First-principles data

Within HSE06, a free-standing 2D crystal of W4TeS7 (remark: doubtful: the step to a band edge, which was taken from another method's bands, may not hold here) is found to have an ionisation energy of 5.93 eV.

Within PET-OMat-S (machine-learned potential), HfSi2N4 [#9] is found to have an atomic volume of 10.8 Å3/atom.

When bulk GaSb (zincblende, F-43m) is measured, the band gap is 0.73 eV (300 K). Within PBE+D3(BJ), a (110) slab of GaSb (6.6 Å thick layer) (remark: doubtful: the gap is so narrow that the bands may be crossed or inverted) is found to have a calculated direct gap E_g,dir of 0.517 eV.

Within PBEsol, a (010) slab of GeSiO4 [#14] (10.9 Å thick layer) (remark: doubtful: it includes the strain energy of another functional's geometry) is found to have a specific surface energy of 1.21 J m-2.

A (0001) slab of Na3As-type Na3P (8.8 Å thick layer) was studied in PBEsol, where its conduction band minimum below the vacuum level equals 2.15 eV.

A sheet of W5S6Se4 [Cm] (1 layer) was studied in LDA, where its ionisation energy equals 5.85 eV.

A neutral vacancy on the Sc sublattice (V_Sc) (site 1 of 2) in Sc2BiAlO6 [#146] (40-atom supercell, elemental reference states) was studied in PBE (remark: doubtful), where its defect formation energy equals 9.73 eV.

Hf3AsPS3 [#174] was studied in PBEsol, where its mass density equals 7.960 g/cm^3, its mean nearest-neighbour distance equals 2.541 Å, its cell parameter a equals 7.073 Å, its unit-cell parameter c equals 3.551 Å, its average distance d_avg from As to the 6 nearest atoms equals 2.847 Å and its average distance d_avg from P to the 6 nearest atoms equals 2.753 Å.

Within PBE, a (110) slab of HfTi3N4 [#123] (6.5 Å thick layer) is found to have a specific surface energy of 1.24 J m-2.

ZnNi3O4 [#221] was studied in r2SCAN (remark: not the ground state), where its max. atomic spin moment m_s equals 1.702 Bohr magnetons.

Within PBEsol, Cl incorporated on the S sublattice (Cl_S) (next to 3 Sc) in a sheet of Sc2Ge2S5 (substituted fraction x = 1/20) (remark: doubtful: the moment doesn't fit the electron count, so bands are partly filled on this k-mesh) is found to have a net spin magnetisation per cell of 0.555 Bohr magnetons and a max. atomic spin moment m_s of 0.084 Bohr magnetons.

Within LAK, Ti3Zr2N5 [#12] (remark: doubtful: the k-mesh, or the interpolation on it, may be too coarse) is found to have a DOS within ~0.4 eV of E_F of 0.395 states/eV per atom.

Within PBEsol, Se incorporated on the P sublattice (Se_P) in WP [#109] (substituted fraction x = 1/18) is found to have a cell parameter a of 3.217 Å, a unit-cell parameter c of 11.15 Å, a mean distance between the dopant and its 6 nearest neighbours of 2.529 Å and a change in cell volume per atom of 0.812 %.

Within rSCAN, the (110) surface of zinc-blende MgSe [F-43m] (12.6 Å film) is found to have a conduction band minimum below the vacuum level of 3.25 eV.

SiGe [#1] was studied in PBE, where its cell parameter a equals 3.973 Å, its unit-cell parameter b equals 6.526 Å and its unit-cell parameter c equals 7.416 Å.

The (001) surface of PtGe2 [Pnnm] (4.4 Å film) was studied in PBE (remark: doubtful: it includes the strain energy of another functional's geometry), where its specific surface energy equals 0.93 J m-2.

A (010) slab of MgSiP2 [#33] (12.1 Å thick layer) was studied in PBEsol, where its conduction band minimum below the vacuum level equals 3.99 eV.

Within PBEsol, a (100) slab of BiPO4 [#63] (10.5 Å thick layer) is found to have an ionisation energy of 7.42 eV.

Experimentally, Si3N4 (amorphous) has an electron affinity of 2.1 eV. A (0001) slab of β-Si3N4 (4.4 Å thick layer) was studied in r2SCAN, where its conduction band minimum below the vacuum level equals 4.34 eV.

Within PW91, a neutral Si antisite on the Ge site (Si_Ge) (site 2 of 2) in Ge2Si9C [#156] (48-atom supercell, elemental reference states) (remark: doubtful: it includes the strain energy of another functional's geometry) is found to have a defect formation energy of -0.18 eV.

A neutral vacancy on the Ni sublattice (V_Ni) (site 1 of 2) in D0a NbNi3 (32-site supercell) was studied in PBEsol, where its DOS within ~0.4 eV of E_F equals 0.659 states/eV per atom.

The (10-10) surface of AuAg [R-3m] (6.8 Å film) was studied in revPBE, where its DOS within ~0.2 eV of E_F equals 0.326 states/eV per atom.

Within PBE, a (110) slab of L10 FePt (9.5 Å thick layer) is found to have a WF of 4.93 eV.

Within PBEsol, a (010) slab of ZrRuSi2 [#26] (21.2 Å thick layer) is found to have a specific surface energy of 2.70 J m-2.